crystal & system & theory & remark & result \\
\hline
elementary step CH3N(CH2)CH3* + O* → CH3N(CH)CH3* + OH* on Ru(0001) & - & harmonic transition-state theory on optB88-vdW//rev-vdW-DF2 & the same calculation in rev-vdW-DF2 missed its lab check on barriers & log10 of the forward reaction rate per site in s⁻¹ at unit coverages and 200 °C -1.7; log10 of the forward reaction rate per site in s⁻¹ at unit coverages and 300 °C 0.9; log10 of the forward reaction rate per site in s⁻¹ at unit coverages and 400 °C 2.8; log₁₀(k_−1/s⁻¹), reverse step, per site with θ = 1 for each reacting adsorbate, T = 300 °C 4.5 \\
H-transfer step from adsorbed CH3CHC to the Mo(110) surface, CH3CHC* → CH2CHC* + H* & - & harmonic transition-state theory on optB88-vdW//rev-vdW-DF2 & the same calculation in rev-vdW-DF2 missed its lab check on barriers & base-10 logarithm of the forward reaction rate constant in s⁻¹ at 200 °C 9.4; base-10 logarithm of the forward reaction rate constant in s⁻¹ at 300 °C 10.0; base-10 logarithm of the forward reaction rate constant in s⁻¹ at 400 °C 10.4; log₁₀(k_−1/s⁻¹), reverse step, per site with θ = 1 for each reacting adsorbate, T = 300 °C 5.5 \\
the reaction SiCl3* → SiCl2* + Cl* on Rh(211) & - & harmonic transition-state theory on rev-vdW-DF2 & this method missed its lab check on barriers; no saddle was found on the path & base-10 logarithm of the forward reaction rate constant in s⁻¹ at 200 °C 12.1; base-10 logarithm of the forward reaction rate constant in s⁻¹ at 300 °C 12.3; base-10 logarithm of the forward reaction rate constant in s⁻¹ at 400 °C 12.5; log₁₀(k_−1/s⁻¹), reverse step, per site with θ = 1 for each reacting adsorbate, T = 300 °C 2.4 \\
*C2H4 → *CH2CH + *H on CH*-precovered Ir(111), 7.8 CH* nm⁻² & simulation cell of 1.03 nm² in the surface plane & harmonic transition-state theory on RPBE//rev-vdW-DF2 & - & base-10 logarithm of the forward reaction rate constant in s⁻¹ at 200 °C 7.7; base-10 logarithm of the forward reaction rate constant in s⁻¹ at 300 °C 8.6; base-10 logarithm of the forward reaction rate constant in s⁻¹ at 400 °C 9.2; log₁₀(k_−1/s⁻¹), reverse step, per site with θ = 1 for each reacting adsorbate, T = 300 °C 8.3 \\
CH2NH2* → CH2NH* + H* on Co/Si-terminated CoSi(100) & - & harmonic transition-state theory on r2SCAN+rVV10//rev-vdW-DF2 & the same calculation in rev-vdW-DF2 missed its lab check on barriers; the slab's lower magnetic state isn't used & base-10 logarithm of the forward reaction rate constant in s⁻¹ at 200 °C 0.4; base-10 logarithm of the forward reaction rate constant in s⁻¹ at 300 °C 2.7; base-10 logarithm of the forward reaction rate constant in s⁻¹ at 400 °C 4.3; log₁₀(k_−1/s⁻¹), reverse step, per site with θ = 1 for each reacting adsorbate, T = 300 °C 1.2 \\